We ran PBEsol on RbLi2YCl6 (space group R-3) and found that its computed direct gap Eg,dir is 5.322 eV. When InAlPAs (space group No. 156) (P = 1 GPa) is calculated with PBEsol, the computed direct gap Eg,dir is 1.246 eV. We ran r²SCAN on MgCd2ZnTe4 (space group No. 82) and found that its volume per atom is 33 Å3/atom. When Ti3WZn2 (space group No. 123) is calculated with BLYP, the formation enthalpy is -0.2 eV/atom. When BTe (space group No. 166) is calculated with DD-r2SCANH, the computed direct gap Eg,dir is 3.313 eV. We ran mBEEF on Hf5TiS6 (space group No. 189) and found that its volume per atom is 16 Å3/atom. When MgLi2SiTe4 (space group I-42m) is calculated with HSE06, the computed energy band gap is 2.3 eV. We ran r2SCAN+D3(BJ)-ATM on SrGeAs2O8 (space group C2/m) and found that its computed energy band gap is 3.7 eV. When ordered Zr0.5Ti0.5Fe (space group No. 123) is calculated with PET-OMat-S (machine-learned potential), the GH is 72.96 GPa, the VRH Young's modulus is 190.1 GPa, the elastic stiffness c11 is 297.5 GPa, the elastic stiffness c12 is 80.74 GPa, the elastic stiffness c13 is 96.88 GPa and the elastic stiffness c33 is 301.8 GPa. When ordered Sn0.25Ge0.75Te (space group No. 160) is calculated with PBEsol, the max. Γ phonon freq. (computed cell) is 134.7 cm-1 and the ΔE_mix vs. R3m GeTe and R3m SnTe is 21.36 meV atom⁻¹. We ran r²SCAN on Fe2Ni4MgHgN2 (space group No. 139) and found that its crystal density is 8.705 g/cm³, its average nearest-neighbour interatomic distance is 2.075 Å, its a is 5.506 Å, its cell parameter along the c axis is 7.543 Å, its mean Hg–neighbor distance (12 nearest neighbors) is 2.725 Å and its mean Mg–neighbor distance (12 nearest neighbors) is 2.725 Å. We ran r²SCAN on Pb4ZnCuO6 (space group C2/m) and found that its Pb-site bond length averaged over the 7 nearest neighbours is 2.665 Å. We ran HSE06 on Li2CdSnBr6 (space group No. 146) and found that its computed energy band gap is 3.3 eV. When GaAl2B2P5 (space group No. 160) is calculated with PBEsol, the lowest zone-center optical phonon frequency (negative if imaginary) is 68.44 cm-1. When Cu2CdGeS2Te2 (space group No. 42) is calculated with LDA (remark: doubtful: it includes the strain energy of another functional's geometry), the formation enthalpy is -0.2 eV/atom. We ran r²SCAN on Zr3Zn (space group No. 139) and found that its e-ph resistivity at 300 K (I ∥ ab) is 42.18 micro-ohm cm, its c-axis resistivity due to electron-phonon scattering at 300 K is 48.77 micro-ohm cm, its electron-phonon coupling constant λ is 0.394 and its conduction-electron mean free path at 300 K is 5.142 nm. We ran PBEsol on TiGeO4 (space group F-43m) and found that its mean high-frequency relative permittivity is 2.653, its mean long-wavelength refractive index is 1.629 and its birefringence Δn (ne − no) is 0.000. We ran HSE06 on ordered ZnS0.8Se0.2 (space group No. 8) and found that its computed energy band gap is 3.0 eV. We ran HSE06 on Ti2Si (space group Immm) and found that its density of states within about 0.2 eV of the Fermi energy is 0.441 states/eV per atom and its mean magnitude of the group velocity on the Fermi surface is 3.775 10⁵ m/s. When NbNiAl2 (space group No. 59) is calculated with r²SCAN, the crystal density is 5.870 g/cm³, the average nearest-neighbour interatomic distance is 2.520 Å, the a is 3.971 Å, the b lattice parameter is 5.321 Å, the cell parameter along the c axis is 5.504 Å and the Al-site bond length averaged over the 12 nearest neighbours is 2.767 Å. We ran WC on Y2BiO2 (space group I4/mmm) (+2.4% biaxial strain in the (100) plane) and found that its density of states within about 0.2 eV of the Fermi energy is 0.125 states/eV per atom. We ran PET-MAD-S 1.6 (machine-learned potential) on Pb5GeTe6 (space group No. 12) and found that its formation enthalpy is -0.4 eV/atom. When NbAuAg (space group Cmme) is calculated with PBEsol, the formation enthalpy is -0.1 eV/atom. When ZrTaV10 (space group No. 12) is calculated with LDA (remark: doubtful: it includes the strain energy of another functional's geometry), the formation enthalpy is 0.1 eV/atom.